Relaxed structures from a DFT study of Al on Ga's site next to Zr on Ga's site in Ga2O3 (C2/m); on the Ga site with 6 O at 1.94 to 2.07 Å

They can include metastable forms, forms that only their symmetry keeps from distorting, and reference structures, such as a clean host or a free molecule. Many lattices were held, and may come from another functional. Learned potentials proposed many of the starting structures, and made any amorphous part.

A supercell with the defect (1 Al, 66 Ga, 102 O and 1 Zr atoms, charge +1), relaxed in r2SCAN:
170
Lattice="-3.3507 -4.5598 -11.2842 -1.3888 -12.1593 5.641 -10.8679 6.0797 -5.6454" pbc="T T T"
Ga -13.518 -1.521 -15.262
Ga -13.517 1.516 -15.262
O -13.054 -4.554 -13.489
O -13.023 -1.507 -13.492
O -13.041 1.518 -13.487
Ga -10.176 -3.05 -12.952
Ga -10.272 -0.041 -12.972
O -9.181 -4.568 -12.655
O -9.188 -1.51 -12.672
Ga -13.387 -6.082 -12.337
Ga -13.385 -3.028 -12.332
Ga -13.423 0.002 -12.326
O -11.514 -6.075 -11.644
O -5.389 -4.562 -11.639
O -11.507 -3.038 -11.641
O -11.535 -0.003 -11.627
O -13.569 -7.602 -10.935
O -7.445 -6.089 -10.923
O -13.568 -4.558 -10.934
O -7.445 -3.049 -10.928
O -13.57 -1.515 -10.932
Ga -11.692 -7.585 -10.253
Ga -11.687 -10.632 -10.249
Ga -5.553 -6.087 -10.241
Ga -11.681 -4.558 -10.236
Ga -5.55 -3.055 -10.232
Ga -11.688 -1.517 -10.231
Ga -11.685 1.525 -10.233
O -9.789 -7.568 -9.945
O -3.649 -6.082 -9.907
O -9.772 -4.557 -9.903
O -9.775 -1.517 -9.92
O -9.755 1.531 -9.941
O -9.759 -10.63 -9.821
Ga -8.787 -9.066 -9.693
Ga -8.77 -6.069 -9.601
Ga -8.782 -3.036 -9.619
Ga -8.791 -0.002 -9.6
O -12.048 -12.165 -9.11
O -12.043 -9.104 -9.095
O -5.919 -7.607 -9.085
O -12.036 -6.079 -9.074
O -5.929 -4.569 -9.08
O -12.041 -3.038 -9.081
O -5.911 -1.533 -9.077
O -12.028 0.007 -9.076
O -12.039 3.04 -9.08
O -8.303 -12.263 -7.926
O -8.342 -8.946 -7.883
O -8.344 -6.109 -7.815
O -8.299 -3.035 -7.85
O -8.296 0.002 -7.842
Ga -5.348 -10.634 -7.314
Ga -11.637 -9.058 -7.317
Ga -5.466 -7.593 -7.308
Ga -11.551 -6.08 -7.301
Ga -5.452 -4.56 -7.309
Ga -11.565 -3.038 -7.309
Ga -5.444 -1.521 -7.298
Ga -11.563 0.001 -7.3
Ga -11.568 3.04 -7.306
O -4.424 -12.178 -7.013
O -10.694 -10.638 -7.046
O -4.426 -9.087 -7.013
O -10.531 -7.602 -7.006
O -4.459 -6.081 -7.014
O -10.568 -4.554 -7.013
O -4.453 -3.045 -7.016
O -10.567 -1.519 -7.017
O -10.566 1.522 -7.023
O -10.573 4.561 -7.019
Zr -8.677 -10.625 -6.804
Ga -8.673 -13.763 -6.68
Al -8.683 -7.519 -6.654
Ga -8.667 -4.548 -6.695
Ga -2.552 -3.043 -6.681
Ga -8.662 -1.519 -6.685
Ga -8.664 1.523 -6.688
O -6.788 -13.669 -6.008
O -6.708 -10.627 -6.007
O -12.921 -9.105 -5.989
O -6.837 -7.602 -6.035
O -12.9 -6.084 -6.006
O -6.789 -4.569 -6.003
O -6.778 -1.524 -5.995
O -6.777 1.519 -6.008
O -8.831 -12.175 -5.27
O -8.845 -9.03 -5.304
O -8.848 -6.125 -5.311
O -2.708 -4.559 -5.285
O -8.835 -3.044 -5.289
O -2.715 -1.517 -5.288
O -8.83 -0.001 -5.289
O -8.838 3.039 -5.294
Ga -6.922 -12.182 -4.569
Ga -6.924 -9.089 -4.585
Ga -13.088 -7.591 -4.592
Ga -6.952 -6.072 -4.611
Ga -6.953 -3.039 -4.594
Ga -6.946 -0.006 -4.596
Ga -6.956 3.027 -4.615
O -5.035 -15.202 -4.268
O -5.027 -12.166 -4.27
O -5.03 -9.114 -4.276
O -11.18 -7.588 -4.268
O -5.046 -6.083 -4.276
O -11.161 -4.559 -4.273
O -5.046 -3.046 -4.272
O -11.166 -1.516 -4.264
O -5.041 -0.011 -4.276
O -11.164 1.517 -4.266
Ga -4.029 -13.687 -3.977
Ga -4.034 -10.639 -3.986
Ga -10.177 -9.094 -3.97
Ga -4.036 -7.593 -3.986
Ga -10.168 -6.078 -3.982
Ga -4.047 -4.563 -3.987
Ga -10.168 -3.039 -3.98
Ga -4.046 -1.529 -3.981
Ga -10.158 0 -3.982
O -7.304 -10.63 -3.463
O -7.294 -7.586 -3.443
O -7.316 -4.567 -3.446
O -7.309 -1.522 -3.435
O -7.304 1.516 -3.44
O -3.561 -13.689 -2.202
O -3.563 -10.645 -2.214
O -9.684 -9.113 -2.207
O -3.557 -7.601 -2.216
O -9.69 -6.08 -2.209
O -3.561 -4.569 -2.217
O -9.682 -3.044 -2.209
O -3.562 -1.536 -2.21
O -3.573 1.484 -2.213
Ga -6.833 -10.637 -1.676
Ga -6.827 -7.596 -1.67
Ga -6.833 -4.565 -1.676
Ga -6.824 -1.529 -1.664
O -5.835 -12.157 -1.392
O -5.83 -9.118 -1.391
O -11.963 -4.562 -1.375
O -5.827 -3.052 -1.384
O -5.833 -6.08 -1.345
Ga -3.922 -12.162 -1.053
Ga -3.915 -9.128 -1.066
Ga -3.912 -6.084 -1.067
Ga -10.053 -4.56 -1.052
Ga -3.916 -3.05 -1.059
Ga -10.057 -7.594 -1.047
Ga -3.924 -0.033 -1.045
O -2.033 -9.119 -0.359
O -8.155 -7.591 -0.356
O -8.156 -4.569 -0.355
O -2.035 -3.045 -0.357
O -2.032 -6.08 -0.347
O -4.091 -10.638 0.346
O -4.082 -7.601 0.328
O -4.083 -4.564 0.34
O -10.223 -6.079 0.352
Ga -2.201 -10.64 1.037
Ga -2.2 -7.602 1.045
Ga -2.198 -4.562 1.044
O -6.439 -9.149 1.347
Ga -5.445 -7.639 1.565
Ga -5.425 -10.66 1.65
O -2.573 -12.151 2.204
O -2.562 -9.118 2.2
O -2.588 -6.078 2.225
Ga -2.093 -12.16 3.976
Ga -2.089 -9.125 3.973
